{"compound": "cubic CIn2Y6", "space_group": "Fm-3m", "method": "r2SCAN meta-GGA", "shortest Y–C bond length [Å]": 2.40, "shortest Y–In bond length [Å]": 3.47}
{"compound": "monoclinic CoGdNaO6W", "space_group": "P21", "method": "r2SCAN+U", "shortest W–O bond length [Å]": 1.81, "shortest Co–O bond length [Å]": 2.07, "shortest Gd–O bond length [Å]": 2.29, "shortest Na–O bond length [Å]": 2.31}
{"compound": "orthorhombic AuCaZn5", "space_group": "Pnma", "method": "r2SCAN meta-GGA", "shortest Zn–Zn distance [Å]": 2.48, "shortest Au–Zn bond length [Å]": 2.62, "shortest Ca–Zn bond length [Å]": 2.98}
{"compound": "monoclinic CoLa3Zn", "space_group": "C2/m", "method": "r2SCAN meta-GGA", "shortest La–Co bond length [Å]": 2.43, "shortest Zn–Zn distance [Å]": 2.50}
{"compound": "SrAuIn4", "space_group": "Cmcm", "method": "r2SCAN meta-GGA", "shortest Au–In bond length [Å]": 2.79, "shortest In–In distance [Å]": 3.06, "shortest Sr–In bond length [Å]": 3.27}
{"compound": "tetragonal CrMg30O32Y", "space_group": "P4/mmm", "method": "r2SCAN+U", "shortest Mg–O bond length [Å]": 1.98, "shortest Y–O bond length [Å]": 2.19, "shortest Cr–O bond length [Å]": 2.26}
{"compound": "tetragonal Na4Te5U", "space_group": "I4/m", "method": "r2SCAN+rVV10", "shortest U–Te bond length [Å]": 2.95, "shortest Na–Te bond length [Å]": 3.13}
{"compound": "tetragonal Ag2Al2Sr", "space_group": "I4/mmm", "method": "r2SCAN meta-GGA", "shortest Ag–Al bond length [Å]": 2.63, "shortest Sr–Ag bond length [Å]": 3.40}
{"compound": "CsBaNbS4", "space_group": "P21/m", "method": "r2SCAN+rVV10", "shortest Nb–S bond length [Å]": 2.27, "shortest Ba–S bond length [Å]": 3.17, "shortest Cs–S bond length [Å]": 3.58}
{"compound": "orthorhombic AgGaZn6", "space_group": "Amm2", "method": "r2SCAN meta-GGA", "shortest Zn–Zn distance [Å]": 2.70, "shortest Zn–Ga bond length [Å]": 2.72, "shortest Ag–Zn bond length [Å]": 2.74}
{"compound": "NbZn2In", "space_group": "P4/mmm", "method": "r2SCAN meta-GGA", "shortest Nb–Zn bond length [Å]": 2.86, "shortest Zn–In bond length [Å]": 2.86}
{"compound": "monoclinic As2Cl3La6P", "space_group": "C2/m", "method": "r2SCAN+rVV10", "shortest La–P bond length [Å]": 2.89, "shortest La–As bond length [Å]": 2.96, "shortest La–Cl bond length [Å]": 3.05}
{"compound": "hexagonal Mg3PtRh2Zn3", "space_group": "P-62m", "method": "r2SCAN meta-GGA", "shortest Mg–Pt bond length [Å]": 2.61, "shortest Mg–Rh bond length [Å]": 2.61, "shortest Rh–Zn bond length [Å]": 2.71}
{"compound": "Ba5GaAl5", "space_group": "P-6m2", "method": "r2SCAN meta-GGA", "shortest Al–Al distance [Å]": 2.71, "shortest Ba–Al bond length [Å]": 3.48, "shortest Ba–Ga bond length [Å]": 3.48}
{"compound": "orthorhombic Br2ILa", "space_group": "Cmcm", "method": "r2SCAN+rVV10", "shortest La–Br bond length [Å]": 3.07, "shortest La–I bond length [Å]": 3.24}
{"compound": "hexagonal Ce4CuOS6", "space_group": "P63mc", "method": "r2SCAN meta-GGA", "shortest Cu–S bond length [Å]": 2.20, "shortest Ce–O bond length [Å]": 2.37, "shortest Ce–S bond length [Å]": 2.79}